Computed values

CrFe₂ScN (chromium iron scandium nitride) in No. 123; rev-vdW-DF2; enthalpy of formation -0.33 eV atom⁻¹